First-principles data

orthorhombic K<sub>2</sub>PdSe<sub>2</sub> [Immm, #71] by AMSET without the carriers' screening of phonons (r2SCAN's bands fitted to HSE06's, with spin-orbit coupling) → mobility of holes at 600 K by AMSET 6 cm²/(V s), peak power factor with holes at 600 K by AMSET 8.3 μW/(cm K²), Seebeck coefficient with 10¹⁹ holes per cm³ at 600 K by AMSET 471 μV/K, peak figure of merit with holes at 600 K for an assumed lattice 0.40, mobility of holes at 600 K by AMSET along the second-best axis 4 cm²/(V s), rate at which polar phonons scatter holes in the pure crystal at 600 K 323.1 per ps
trigonal Pb<sub>2</sub>La<sub>4</sub>I<sub>3</sub> [P-3m1, #164] by isotropic Eliashberg theory in r2SCAN → superconducting temperature by isotropic Eliashberg theory 0.0 K
trigonal CaTa<sub>2</sub>Ru<sub>3</sub> [P-3m1, #164], spin-orbit: if heavy by the Boltzmann equation for a metal (on r2SCAN's electron-phonon coupling, with PBEsol's spin-orbit correction) → phonon-limited resistivity at 300 K in r2SCAN, with any correction for spin-orbit coupling 13.03 μΩ cm, phonon-limited resistivity at 300 K along the best direction in r2SCAN, with any correction for spin-orbit coupling 12.95 μΩ cm, ratio of the highest to the lowest resistivity by direction in r2SCAN, with any correction for spin-orbit coupling 1.01, mean free path of electrons at 300 K in r2SCAN, with any correction for spin-orbit coupling 23.7 nm, Drude lifetime of the electrons at 300 K 26.78 fs, resistivity at 300 K of a square wire 8 nm wide in r2SCAN, with any correction for spin-orbit coupling 35.5 μΩ cm
hexagonal TbNb<sub>6</sub>Sn<sub>6</sub> [P6/mmm, #191] by r2SCAN meta-GGA → density 8.53 g/cm³, energy above competing phases -21 meV/atom, states at Fermi level 0.17 per eV per atom
orthorhombic magnesium orthogermanate [Imma, #74], temperature: 300, mass of: Ge, mass: 28.1 by Boltzmann equation in r2SCAN, with Ge's mass set to 28.1 → share of the lattice thermal conductivity that is tunnelling between modes at 300 K by the Boltzmann equation in r2SCAN, with one element's mass changed 4.11 %, share of the heat-carrying phonons' scattering that is by four-phonon collisions at 300 K by the Boltzmann equation in r2SCAN, with one element's mass changed 3.5 %, free path beyond which half of the heat is carried at 300 K by the Boltzmann equation in r2SCAN, with one element's mass changed 87.4 nm, lattice thermal conductivity along a at 300 K by the Boltzmann equation in r2SCAN, with one element's mass changed 27.75 W/(m K), lattice thermal conductivity along b at 300 K by the Boltzmann equation in r2SCAN, with one element's mass changed 22.81 W/(m K), lattice thermal conductivity along c at 300 K by the Boltzmann equation in r2SCAN, with one element's mass changed 22.92 W/(m K)
Sr5V3O13 [P63/m] by HSE06 hybrid DFT → calculated least direct gap 3.49 eV
tetragonal Ti<sub>4</sub>TaN<sub>4</sub> [I4/m, #87] by r2SCAN meta-GGA → bulk modulus 270 GPa
tetragonal V<sub>2</sub>B [I4/mcm, #140] by r2SCAN meta-GGA → formation energy -0.61 eV per atom
cubic iron mononitride [F-43m, #216] by HSE06 hybrid DFT → mean linear thermal expansion at 300 K in the full quasi-harmonic approximation by HSE06 2.8 10⁻⁶/K, share of the positive part of the expansion at 300 K that modes with a negative Grüneisen parameter cancel, by HSE06 26 %
tetragonal Ba<sub>8</sub>La [I4/mmm, #139] by r2SCAN meta-GGA → bulk modulus 9 GPa
sulvanite-type copper niobium selenide by r2SCAN+rVV10 → shear modulus 26 GPa, Young's modulus 65 GPa
Ti<sub>5</sub>Si<sub>2</sub>C<sub>3</sub> MAX phase by r2SCAN meta-GGA → bulk modulus 185 GPa
monoclinic Mg<sub>2</sub>Ge<sub>3</sub>O<sub>8</sub> [C2/m, #12] by r2SCAN meta-GGA → density 4.92 g/cm³, energy above competing phases 94 meV/atom, cohesive energy 5.04 eV/atom
orthorhombic Ca<sub>2</sub>Cu<sub>2</sub>Si<sub>3</sub> [Cmcm, #63] by phonons alone in r2SCAN, at 300 K → mean free path of electrons at 300 K in r2SCAN 8.9 nm
rock-salt calcium oxide by full matrix elements in PBEsol, on HSE06's bands → electron mobility from full matrix elements 92 cm²/(V s)
orthorhombic LiBiSiO<sub>4</sub>(101) surface [Pnma, #62] by r2SCAN meta-GGA → surface energy 0.70 J/m²
monoclinic CsUNbO<sub>6</sub> [P2<sub>1</sub>/c, #14] by r2SCAN meta-GGA → lattice thermal conductivity in its best direction at 300 K by the Boltzmann equation in r2SCAN 1.04 W/(m K)
orthorhombic Ca<sub>2</sub>Al<sub>2</sub>Sn<sub>2</sub>O<sub>9</sub> [Pbcn, #60] by HSE06 hybrid DFT → calculated least direct gap 4.84 eV
Sc4CoNi2 [I4/mmm] by r2SCAN, from the optical spectrum → plasma energy of the free electrons 3.98 eV
tetragonal CaZn<sub>2</sub>Ge<sub>2</sub>(114) surface [I4/mmm, #139] by r2SCAN+rVV10 → surface energy 0.80 J/m²
Cd2SnGeP4 [I-4] by r2SCAN+rVV10 → lattice thermal conductivity in its best direction at 300 K by the Boltzmann equation in r2SCAN 13.74 W/(m K)
orthorhombic Y<sub>2</sub>CuGe<sub>4</sub> [Amm2, #38] by r2SCAN+rVV10 → bulk modulus 92 GPa
rhombohedral ZrSnO<sub>3</sub> [R-3, #148] by Boltzmann equation in r2SCAN+rVV10 → share of the lattice thermal conductivity that is tunnelling between modes at 300 K by the Boltzmann equation in r2SCAN 1.86 %, mean width of the phonons, as a share of their frequency, at 300 K by the Boltzmann equation in r2SCAN 2.10 %, mean lattice thermal conductivity in r2SCAN with dispersion forces at 300 K 10.8 W/(m K)
MgMnSiO4 [Pnma] by r2SCAN+U → magnetic moment 0.00 μB per atom
Mg4TiN4 [P-1] by r2SCANh, of the electrons alone, at long wavelengths → birefringence 0.073, refractive index 2.263
orthorhombic Zr<sub>2</sub>CuSi<sub>4</sub> [Cmcm, #63] by phonons alone in r2SCAN, at 300 K → mean free path of electrons at 300 K 9.7 nm
monoclinic Ca<sub>3</sub>IrO<sub>6</sub> [P2<sub>1</sub>/c, #14] by Meep, on r2SCAN with the gap of HSE06 → wire-grid extinction ratio at 365 nm 11.0 dB, wire-grid transmittance at 365 nm 78 %
monoclinic SrMn<sub>3</sub>Al<sub>9</sub> [C2/m, #12] by r2SCAN meta-GGA → shear modulus 62 GPa, Young's modulus 147 GPa
tetragonal RaSrTi<sub>2</sub>O<sub>6</sub> [I4mm, #107] by r2SCAN meta-GGA → formation energy -3.34 eV per atom
monoclinic LaCuTeS [P2<sub>1</sub>/c, #14] by phonons at Γ and the response to a field (r2SCAN+rVV10) → static permittivity, as AMSET was given it 21.1, polar phonon's effective energy 22 meV
tetragonal Li<sub>3</sub>MoO<sub>4</sub> [I-42m, #121] by r2SCAN meta-GGA → calculated band gap 0.97 eV
cubic barium nickelate [Pm-3m, #221] by r2SCAN meta-GGA → largest atomic moment 1.04 μB, magnetisation 0.28 T, size of the spin polarisation at Fermi level 74 %, lead of parallel spins over the best other order 42 meV per magnetic atom